HISS run on a Ge dangling bond (backed by two Si and one Ge) near the interface of SiO2 on relaxed Si0.25Ge0.75(001), 0.9 Å into the Si0.25Ge0.75 from interface 1, total charge -1, reaction: Ge-H + H in a bond of the channel → bare Ge + H2 (remark: one path at one site in one model; the bonds that change differ from those named; the same calculation in HSE06 missed its lab check) finished: energy of the initial state relative to the neutral dangling bond alone, H2 in the gas and an electron at the conduction edge of Si0.25Ge0.75 = -0.26 eV, energy of the transition state relative to the neutral dangling bond alone, H2 in the gas and an electron at the conduction edge of Si0.25Ge0.75 = 0.32 eV, energy of the final state relative to the neutral dangling bond alone, H2 in the gas and an electron at the conduction edge of Si0.25Ge0.75 = -0.60 eV